r2SCAN meta-GGA predicts that gold incorporated on the tungsten sublattice ($\mathrm{Au_{W}}$) in WP$_{2}$ (Cmc2$_{1}$, orthorhombic) (1 out of 12) has a N(E) within ~0.4 eV of E$_{F}$ of 0.210 states/eV per atom.
SOGGA gives RbMgAgTe$_{2}$(100) (I-4m2, tetragonal) (d$_{slab}$ = 11.2 Å) an ionization energy of 3.8 eV.
HSE06 hybrid DFT gives Pt$_{4}$Cu$_{3}$Al(100) (C2/m, monoclinic) (d$_{slab}$ = 3.9 Å) a calculated bandgap of 0.0 eV.
vdW-DF3-opt1 predicts that tungsten incorporated on the tantalum sublattice ($\mathrm{W_{Ta}}$) in TaSi$_{2}$ (P3$_{1}$12, trigonal) (1 out of 9) (remark: doubtful: it includes the strain energy of another functional's geometry) has a substitution energy of 0.6 eV.
HISS gives Ti$_{4}$AlC$_{2}$S(11-20) (P-6m2, hexagonal) (d$_{slab}$ = 7.8 Å) a calculated bandgap of 0.0 eV.
r2SCAN+rVV10 predicts that Pb substituting for Al in AgAlS2 (P3m1) (1 in 9) has a substitution energy of 3.3 eV.
Stillinger-Weber (force field) predicts that CdHg$_{2}$S$_{3}$ (Cc, monoclinic) has a frequency of the lowest Γ-point optical mode (negative values denote imaginary frequencies) of 63.82 cm-1.
r2SCAN meta-GGA gives Mg6Pd2AlGa (Pmm2) a mean nearest-neighbour (NN) distance of aluminum for a coordination number of 10 of 2.868 Å.
r2SCAN meta-GGA predicts that a neutral aluminum vacancy defect ($\mathrm{Vac_{Al}}$) (site 2 of 2) in ZnAl$_{2}$Se$_{3}$Te (P1, triclinic) (35-atom supercell, elemental reference states) has a ΔE$_{f}$ of 4.6 eV.
HSE06 hybrid DFT gives Sr$_{2}$Ti$_{2}$Bi$_{2}$OF$_{2}$(100) (I4/mmm, tetragonal) (d$_{slab}$ = 4.1 Å) a calculated bandgap of 0.4 eV.
DFT (PBEsol) gives Sr$_{8}$Ca(110) (I4/mmm, tetragonal) (d$_{slab}$ = 17.6 Å) a calculated bandgap of 0.0 eV.
DFT-LDA predicts that a two-dimensional crystal of GaGeSe (R-3m, rhombohedral) (2-layer-thick film) has an energy of cleavage of 0.2 J m-2.
DD-RSH-CAM predicts that Ti substituting for Mo (site 1 of 2) in β-MgMoO4 (C2/m) (1 in 4) has a calculated energy gap between occupied and unoccupied states of 5.495 eV, a net spin magnetic moment per cell of 2 μ_B and a largest atomic spin magnetic moment of 0.840 μ_B.
HSE06 hybrid DFT gives Zr$_{3}$C$_{2}$O(010) (C2/m, monoclinic) (d$_{slab}$ = 9.8 Å) (remark: doubtful: it includes the strain energy of another functional's geometry) a surface formation energy of 2.4 J m-2.
r2SCAN+D3(BJ) predicts that germanium incorporated on the aluminum sublattice ($\mathrm{Ge_{Al}}$) (site 2 of 4) in Al$_{2}$TeSe (P3m1, trigonal) (1 out of 16) (remark: doubtful) has a substitution energy of 1.9 eV.
HSE06 hybrid DFT predicts that neutral interstitial copper ($\mathrm{Cu_{i}}$) in Mg$_{4}$CdZnSe$_{6}$ (P2/m, monoclinic) (48-atom supercell) has a calculated largest energy gap near the Fermi level of 1.494 eV and a calculated energy gap between occupied and unoccupied states of 0.000 eV.
BEEF-vdW gives Cu_{Ir} in Bi2IrSc4 (C2/c, #15) (1 of 4 replaced) a N(E) within ~0.4 eV of E$_{F}$ of 0.727 states/eV per atom.
r2SCAN meta-GGA predicts that TaIrZn$_{2}$(100) (I-4m2, tetragonal) (d$_{slab}$ = 6.3 Å) has an electron work function of 4.6 eV.
SevenNet-0 (machine-learned potential) predicts that Ag$_{4}$Zn$_{2}$SnSiO$_{8}$ (P1, triclinic) has a bulk elastic modulus of 81 GPa.
HSE06 hybrid DFT gives a neutral titanium vacancy defect ($\mathrm{Vac_{Ti}}$) in ScTi$_{2}$Al$_{4}$ (I4/mmm, tetragonal) (28-atom supercell) a N(E) within ~0.4 eV of E$_{F}$ of 0.597 states/eV per atom.
r2SCAN meta-GGA gives MoIr$_{4}$Rh$_{2}$Ga (P4/mmm, tetragonal) an E$_{form}$ of -0.3 eV atom⁻¹.
r2SCAN meta-GGA gives copper incorporated on the nickel sublattice ($\mathrm{Cu_{Ni}}$) in InNiSn (F-43m, cubic) (1 out of 8) a unit cell dimension a of 6.189 Å, an average bond length at the dopant site (8 nearest neighbors) of 2.723 Å and a lattice volume change on a per-atom basis of 1.000 %.
HSE06 hybrid DFT predicts that Ta$_{2}$TiSiC$_{4}$(11-20) (P3m1, trigonal) (d$_{slab}$ = 8.2 Å) (remark: doubtful: it includes the strain energy of another functional's geometry) has a surface formation energy of 2.0 J m-2.
r2SCAN+D3(BJ) predicts that Sb substituting for Te in TeI4 (P-1) (1 in 6) (remark: doubtful: it includes the strain energy of another functional's geometry) has a substitution energy of -0.3 eV.
r2SCAN meta-GGA gives TiAlN$_{2}$ (P3m1, trigonal) a N(E) within ~0.4 eV of E$_{F}$ of 0.435 states/eV per atom.
r2SCAN+D3(BJ)+SOC gives Nb substituting for Se (site 1 of 3) in HfSe3 (P21/m) (1 in 24) (remark: doubtful: it includes the strain energy of another functional's geometry) a substitution energy of -0.2 eV.
r2SCAN meta-GGA gives Na substituting for Ca (6-fold site) in Ca3Cu2 (P4/mbm) (1 in 18) a unit cell dimension a of 7.691 Å, a unit-cell parameter c of 4.404 Å, an average bond length at the dopant site (6 nearest neighbors) of 3.232 Å and a lattice volume change on a per-atom basis of -0.450 %.
r2SCAN meta-GGA predicts that the (001) surface of Co2PdNi2 (I4/mmm) (8.8 Å film) has an electron work function of 4.5 eV.
AM05 predicts that lead incorporated on the tantalum sublattice ($\mathrm{Pb_{Ta}}$) in monoclinic LaTaO$_{4}$ (P2$_{1}$/c, monoclinic) (12.5% Pb-doped) has a net spin magnetic moment per cell of 1 μ_B and a largest atomic spin magnetic moment of 0.406 μ_B.
r2SCAN meta-GGA gives a neutral antimony vacancy defect ($\mathrm{Vac_{Sb}}$) in CaPt$_{7}$Sb$_{2}$P$_{2}$ (I4/mmm, tetragonal) (24-atom supercell) (remark: doubtful: the average over energy may be far from the value at the Fermi level itself, and can even change the other way) a N(E) within ~0.4 eV of E$_{F}$ of 0.346 states/eV per atom.
rev-vdW-DF2 predicts that aluminum incorporated on the tin sublattice ($\mathrm{Al_{Sn}}$) (14-fold site) in Nb$_{4}$Sn$_{3}$ (I4/mmm, tetragonal) (1 out of 15) (remark: doubtful: it includes the strain energy of another functional's geometry) has a substitution energy of -0.3 eV.
HSE12 gives Au substituting for Rh in Cr2Rh (Fd-3m) (1 in 8) (remark: doubtful: the cell isn't fully relaxed) a N(E) within ~0.4 eV of E$_{F}$ of 0.388 states/eV per atom.